Formula; Space group; Method; Bulk modulus K [GPa]; experiment
Mg2Pb; Fm-3m; DFT-r2SCAN; 41; bulk modulus 38.6 GPa